We ran DFT-r2SCAN on CuBS2 (I-42d) (-1% uniaxial strain along [110]) (remark: without LO-TO splitting) and found that its top optical phonon is 660 cm⁻¹. When BaCaAg2Zn2 (P-3m1) is calculated with optB88-vdW (remark: without LO-TO splitting), the top optical phonon is 187 cm⁻¹. When Ba3GaO (Pm-3m) is calculated with DFT (LDA) (remark: without LO-TO splitting), the top optical phonon is 191 cm⁻¹. We ran PET-OMat-S (machine-learned potential) on PbGe3Si2N8 (R3m) (remark: without LO-TO splitting) and found that its top optical phonon is 901 cm⁻¹.